Task: estimate the PBE result for double perovskite Ba2CaTeO6 (under 6 GPa) (remark: doubtful).
Answer: hole mass (harmonic mean over directions) 1.449 m_e

Task: estimate the PBEsol result for CaCl2-type CaBr2 (space group Pnnm).
Answer: hole mass (harmonic mean over directions) 0.864 m_e

Q: What does optB88-vdW give for ReSSe (space group #186)?
A: The volume is 19.2 Å³/atom.

Q: What does PET-MAD-S 1.6 (machine-learned potential) give for K2Zn3P2Br2 (space group #46) ([001]–[100] shear strain: +3%) (remark: doubtful)?
A: The energy relative to the unstrained cell is -2.089 meV/atom and the shear stress is -0.162 GPa.

Q: What does PBEsol+D3(BJ) give for As (space group #64)?
A: The density of states within about 0.2 eV of the Fermi level is 0.134 states/eV per atom.

Task: estimate the r2SCAN+rVV10 result for La5LuO9 (space group P3m1).
Answer: calculated smallest direct gap 4.194 eV

Task: estimate the PBEsol result for FePtNi2 (space group #47).
Answer: density of states within about 0.2 eV of the Fermi level 1.077 states/eV per atom, mean Fermi velocity 2.613 10⁵ m/s, spin polarisation near the Fermi level -55.23 %, largest spin moment on one atom 2.819 μB, Drude plasma energy (mean over directions) 5.409 eV and resistivity times mean free path, ρλ (mean over directions) 7.637 10⁻¹⁶ Ω m²

Q: What does HSE06@PBE give for AlBAs2 (space group #160)?
A: The calculated smallest direct gap is 1.200 eV.